Calculated properties

At the PET-OMAD-S (machine-learned potential) level, the (311) face of bcc strontium (6.5-Å-thick slab) shows a surface energy γ of 0.36 J/m^2.